Simulation summary

Zn substitutional at the Se site of freestanding single-layer 2H-WSe2
functional: r²SCAN+rVV10
remark: such values missed their lab check
transition level above valence band (-1/-2): 2.26 eV
transition level below conduction band (-1/-2): -0.56 eV
transition level relative to the vacuum level (-1/-2): -3.08 eV

substitutional silver on an titanium site in a-TiN, mean over sites
functional: r²SCAN
remark: not checked against measurements; a learned potential made the glass; only 2 sites gave a value; sites were chosen for an easy hop of the host's atom
binding energy to a neighbouring Ti vacancy (positive if they attract): -0.43 eV

yttrium aluminum garnet (Al5Y3O12), Sc_Al, on the 16a site with 6 O neighbours at a mean 1.92 Å
functional: r²SCAN
distance from the Sc atom to its nearest neighbour, O (charge 0): 2.08 Å
displacement of the Sc atom from the lattice site (charge 0): 0.00 Å

amorphous indium-gallium oxide (1:2 In:Ga), O atom (bonded to 1 In and 2 Ga at 1.84 to 2.17 Å), defect-free, quenched sample 4
functional: HSE06 on r²SCAN geometries
remark: such values missed their lab check; a learned potential made the glass
quadrupole coupling C_Q of ¹⁷O: 6.13 MHz

monoclinic HfO2 [P21/c], Sn on Hf's site next to interstitial Cu, charge +2, spin 1/2, about C1 symmetry
functional: PBEsol on HSE06 geometries
net spin on all the Cu atoms: 0.52 electrons
net spin on all the Hf atoms: 0.00 electrons
net spin on all the O atoms: 0.48 electrons
net spin on all the Sn atoms: 0.00 electrons

uncovered (0001) face of ruthenium, band of the symmetric C-H stretch of CH2 bonded to C and three Ru (one mode per cell) at the reacting site after the step ZnEt* → Zn* + Et* (earlier: ZnEt2 dissociates at its bond to Et), 1.0 nm² cell
functional: rev-vdW-DF2
remark: not checked against measurements; the product may have lower forms
infrared intensity (per cell, field normal to the surface): 1.2 km/mol

Q³ α-cristobalite SiO2(101) surface (4.9 SiOH nm⁻²), band of the O-H stretch of OH bonded to Hf and Sn (one mode per cell) at the reacting site after the step Sn-O-H* + HfCl4 → Sn-O-HfCl3* + HCl (earlier: SnCl4 binds at O-H and loses Cl as HCl, then H2O replaces the grafted group's Cl with OH, releasing HCl (three times)), 1.6 nm² cell
functional: rev-vdW-DF2
remark: not checked against measurements; the product may have lower forms
infrared intensity (per cell, field normal to the surface): 0.0 km/mol

Y2O3 (amorphous), reaction Y-O + NH3 → Y-NH2 + H-O of one molecule with one Y-O bond, at one 2.44 Å bond picked as typical, with the attacked Y bonded to 6 O, and the leaving O to 4 Y at angles of 100°, 106° and 142° to the bond, before the molecule comes
functional: r²SCAN+rVV10
remark: a learned potential made the glass
Bader charge of the attacked Y: 2.21 e
Bader charge of the leaving O: -1.47 e

Be/Si co-substituted wurtzite GaN with cation-site fractions of 4.17% Be and 4.17% Si, stress-free, one quasi-random Ga44Be2Si2N48 cell, lowest unconstrained path found for polarization reversal in 48 formula units
functional: LDA
remark: not checked against measurements
switching barrier: 118.7 meV per formula unit

clean Rh(111) single-crystal surface, ordered monolayer of the phosphonic acid C10H6F17O3P (R-PO(OH)2 → RPO3* + H2, R = 1H,1H,2H,2H-perfluorodecyl), 2.68 molecules per nm², 1 per cell
functional: rev-vdW-DF2
remark: this kind of calculation missed its lab check
monolayer thickness (from the uncoated surface's top atom to the molecules', not counting H): 13.3 Å

amorphous HfO2 on amorphous In2O3, O vacancy with added 2 H (charge +4; 5.2 Å into the amorphous In2O3 from the interface; nearest its centre are O at 1.7 Å, In at 1.8 Å and O at 1.9 Å) in a stack
functional: PBEsol on HSE06 geometries
remark: atoms' shifts narrowly missed their lab check; one small model of the interface; includes a wider rearrangement of the stack; an unsure alignment; the passivant doesn't stay bonded at the defect
initial-state O 1s binding-energy shift caused by the defect (one atom 1.7 Å from the defect's centre): 0.58 eV
initial-state In 3d binding-energy shift caused by the defect (one atom 1.8 Å from the defect's centre): 0.41 eV
initial-state O 1s binding-energy shift caused by the defect (one atom 1.9 Å from the defect's centre): 0.82 eV
initial-state In 3d binding-energy shift caused by the defect (one atom 2.1 Å from the defect's centre): 0.32 eV
initial-state O 1s binding-energy shift caused by the defect (one atom 2.3 Å from the defect's centre): 0.67 eV
initial-state In 3d binding-energy shift caused by the defect (one atom 2.6 Å from the defect's centre): -0.18 eV

Si(100)-(2×1) with one OH and one H coadsorbed on each dimer in a non-alternating arrangement along the row, C atom (in a molecule with no bond to the surface; bonded to 3 H and C) of intact adsorbed SiMe3(OEt), coverage 0.85 per nm²
functional: HSE06 ΔSCF on r²SCAN+rVV10 geometries
remark: not checked against measurements; the surface is metastable, as it has a lower form
core-level C 1s binding-energy shift (relative to C bonded to 3 H and C in gaseous SiMe3(OEt)): -0.25 eV

clean AlN(000-1)-2×2 with Al adatoms, reaction AlCl3(g) → AlCl2* + Cl* (dissociative adsorption; AlCl2 goes to the N rest atom and Cl to the Al adatom) at an adatom and the nearest rest atom (bare Al and bare N), 1.00 nm² cell
functional: RPBE//r²SCAN+rVV10
remark: r2SCAN+rVV10 missed its lab check on barriers
activation barrier (from the adsorbed state): 0.39 eV
transition-state energy (relative to the separated reactants): -3.58 eV
reverse barrier: 1.31 eV

OH⁻/N(CH3)4⁺ etching of the Ge-H bond of GeH3-H in water, 3 further explicit waters, etchant at 1 mol/L, its parts already together, associative path
functional: PBE0-D3(BJ)/SMD//B3LYP-D4
remark: this method missed its lab check
Gibbs energy of the reactant complex relative to the separated reactants (25 °C): 18.0 kJ/mol
Gibbs energy of the first intermediate relative to the separated reactants (adduct, 25 °C): 99.3 kJ/mol
Gibbs energy of the second intermediate relative to the separated reactants (with the bond broken and a new group on the center, 25 °C): 94.2 kJ/mol
Gibbs energy of the product complex relative to the separated reactants (25 °C): 16.3 kJ/mol

unsupported 6-cation-layer ZrO2 (010) slab cleaved from the centrosymmetric orthorhombic Pbcn phase, indexed on a 5.0 × 5.6 × 5.2 Å cell, with 2 H2O taken up on each face per 26 Å² cell
functional: PBEsol on r²SCAN+rVV10 geometries
remark: not checked against measurements; the Pbcn crystal isn't quite a minimum; it may have no barrier to the lower form; only metastable
energy relative to the bulk monoclinic (P21/c) phase and free H2O at 0 K: 121.0 meV per cation

SnO2 (amorphous), reaction Sn-O + H2O → Sn-OH + H-O of one molecule with one Sn-O bond, at one 1.93 Å bond picked for a low transition state, with the attacked Sn bonded to 5 O, and the leaving O to 2 Sn at an angle of 128° to the bond
functional: PBE0-D3(BJ) on r²SCAN+rVV10 geometries
remark: the same calculation in r2SCAN+rVV10 missed its lab check on reaction energies; a learned potential made the glass; other bonds change too; the search is unsure in glasses with a metal; the attacked bond doesn't fully break
reaction energy (from the free gas and the empty glass, negative if favourable): -1.46 eV

hexagonal BN [#194], layered hexagonal structure, in shear on (0001) along [1-100], other stresses relaxed
functional: r²SCAN+rVV10
true shear stress (at 1.4% shear strain): 0.09 GPa
true shear stress (at 3.5% shear strain): 0.21 GPa
true shear stress (at 5.2% shear strain): 0.29 GPa
true shear stress (at 6.1% shear strain): 0.32 GPa
true shear stress (at 7% shear strain): 0.35 GPa
true shear stress (at 8.2% shear strain): 0.35 GPa

argutite (GeO2), Ga_Ge-Si_Ge, in its lowest form at each charge
functional: HSEsol
remark: the supercell may bias an open shell's anisotropy; not checked against measurements
lowest principal value of the elastic dipole (positive if it expands the crystal) (charge 0): -3.0 eV
middle principal value of the elastic dipole (positive if it expands the crystal) (charge 0): -2.4 eV
highest principal value of the elastic dipole (positive if it expands the crystal) (charge 0): 0.4 eV

Ge-Ge bond oxidation by aqueous peracetic acid (Ge cluster model Ge(OH)2F-GeH3), 3 further explicit waters, etchant at 1 mol/L, multistep oxidation
functional: r²SCAN-D4/SMD//B3LYP-D4
remark: this method missed its lab check; ωB97M-V's barriers for Ge and SiGe are far above those from measured etch rates
Gibbs energy barrier at 25 °C (largest rise from the reactants or any minimum reached first): 50.8 kJ/mol
log10 of the Eyring rate per bond in s⁻¹ (25 °C, 1 mol/L of etchant): 3.9

inward diffusion of F at the C49-TiSi2(021) surface terminated by Si, axes a < c < b, 1.2 F atoms/nm², from its most stable site up to 2.37 Å deep to that 2.37 to 4.73 Å deep
functional: RPBE + harmonic transition-state theory on rescaled rev-vdW-DF2 geometries and vibrations
remark: not checked against measurements; the real surface would probably be partly covered by its own adatoms; a host atom moved far off its site; metastable, as a structure with a displaced host atom lies lower; a lower route may have been missed
log10 of the rate constant in s⁻¹ (200 °C): 1.8
log10 of the rate constant in s⁻¹ (300 °C): 3.7
log10 of the rate constant in s⁻¹ (400 °C): 5.0

uncovered (110) face of molybdenum, band of the antisymmetric Mo-N stretch of NH bonded to two Mo and N (mixed with the skeletal bend at NH bonded to two Mo and N; Mo-N stretch of NH2 bonded to Mo and N; one mode per cell) at the reacting site after the step N2H4 → NHNH2* + H* (N2H4 dissociates at a bond to H), 1.1 nm² cell
functional: rev-vdW-DF2
remark: the product may have lower forms
mean length of the stretching bonds: 2.197 Å

tetragonal (P42/nmc) ZrO2 with Ga on 9.38% of the cation sites and V on 9.38% of the cation sites, stress-free, one quasi-random Zr26Ga3V3O64 cell
functional: r²SCAN+rVV10
remark: the tetragonal cell is distorted, and is tetragonal only on average
mean Bader charge of Ga: 1.99 e
mean Bader charge of Zr: 2.69 e
mean Bader charge of V: 2.36 e
mean Bader charge of O: -1.30 e

single fluorine atom on a suspended single-layer 1H-WSe2 membrane with one selenium atom missing from its upper side, at the transition state for passing through
functional: HSE06-D3(BJ) on r²SCAN+rVV10 geometries
remark: bonds of the sheet break open
net spin moment: 1 μB
calculated gap between the filled and empty levels at Γ (in a periodic sheet of 80 atoms): 1.25 eV

an adlayer of CHC on Al-terminated Ni2Al3(10-11), 1.21 nm² cell
functional: optB88-vdW//rev-vdW-DF2
remark: not checked against measurements; the surface itself rearranges; at best metastable in rev-vdW-DF2
mean formation energy per adsorbate (9.1 per nm², against CH4(g) and H2(g)): 3.45 eV
mean formation energy per adsorbate (10.8 per nm², against CH4(g) and H2(g)): 3.72 eV

reactant complex of the gas-phase abstraction Cu(P(CH3)3)(acac) + OH → Cu(P(CH2)(CH3)2)(acac) + H2O, doublet; acac: acetylacetonate
functional: ωB97X-D3(BJ)
entropy at 298 K and 1 bar relative to the separated reactants: -155.1 J/(mol K)
Cu-O distance (additional bond between the two reactants): 1.87 Å
Cu-O Mayer bond order (additional bond between the two reactants): 0.84
total Hirshfeld charge on the first reactant's atoms: 0.40 e
net spin population on the first reactant's atoms: 0.86

clean InP(111)A-2×2, reaction AsH2C(CH3)3(g) → AsHC(CH3)3* + H* (dissociative adsorption; AsHC(CH3)3 goes to the In atom and H to the P atom) at two bonded surface atoms (bare In and bare P), 1.80 nm² cell
functional: transition-state theory on ωB97M-V//r²SCAN+rVV10
remark: r2SCAN+rVV10 missed its lab check on barriers
log10 of the rate constant of crossing the barrier in s⁻¹ (from the adsorbed state, 400 °C): 3.8
log10 of the rate constant of crossing the barrier in s⁻¹ (from the adsorbed state, 550 °C): 5.4
log10 of the rate constant of crossing the barrier in s⁻¹ (from the adsorbed state, 700 °C): 6.6

Mo_i in amorphous Ga2O3, charge +5, Fermi level at mid-gap, mean over cells' lowest sites
functional: r²SCAN
remark: not checked against measurements; a learned potential made the glass; charge or spin leaves the guest in some cells
solution energy (against bulk Mo): -2.57 eV
solution energy (against a free Mo atom): -8.19 eV

MoSi2 [I4/mmm], antisite disorder, long-range order parameter 0.76, where 1 is ordered and 0 random, begun with parallel moments, atoms at rest, averaged over directions, two spin channels in parallel
functional: LDA + Kubo-Greenwood on PBEsol geometries
remark: not checked against measurements; the true value may be far higher, owing to localization; the host has few or slow carriers, so it may be off severalfold; run without spin, though such a defect may be magnetic; relaxed without spin
residual resistivity: 395 μΩ cm

subsurface C interstitial in RuAl(110) (Al/Ru termination), 1.3 C atoms/nm², most stable site up to 2.15 Å deep
functional: rev-vdW-DF2
remark: this method missed its lab check on pure metals
absorption energy (C taken from gaseous CH4 minus 2 H2, negative if exothermic): 1.80 eV
energy relative to C on the surface: 0.59 eV

GeSe2 (amorphous), reaction Ge-Se + HCl → Ge-Cl + H-Se of one molecule with one Ge-Se bond, at one 2.5 Å bond picked for a low transition state, with the attacked Ge bonded to 3 Se, and the leaving Se to 2 Ge at an angle of 93° to the bond
functional: r²SCAN+rVV10
remark: this method missed its lab check on reaction energies; a learned potential made the glass
free energy of reaction (each gas at 1 bar, 25 °C): 0.41 eV
free energy of reaction (each gas at 1 bar, 400 °C): 0.94 eV
free energy of reaction (each gas at 1 bar, 900 °C): 1.61 eV

yttrium-doped Hf0.25Zr0.75O2 in the polar Pca2_1 phase, Y on 6.25% of cation sites with compensating V_O on 1.56% of O sites, stress-free, one quasi-random Zr23Hf7Y2O63 cell
functional: LDA
remark: not checked against measurements
mean optical permittivity: 5.33

gaseous GeCl3(OiPr), name: trichloro(isopropoxy)germane
functional: G0W0@ωB97X-D3(BJ)//ωB97X-D3(BJ)
binding energy of occupied level 1 (counted from the highest, with levels of like energy grouped): 11.1 eV
binding energy of occupied level 2 (counted from the highest, with levels of like energy grouped): 11.8 eV
binding energy of occupied level 3 (counted from the highest, with levels of like energy grouped): 12.2 eV
binding energy of occupied level 4 (counted from the highest, with levels of like energy grouped): 12.7 eV
binding energy of occupied level 5 (counted from the highest, with levels of like energy grouped): 12.8 eV
binding energy of occupied level 6 (counted from the highest, with levels of like energy grouped): 13.2 eV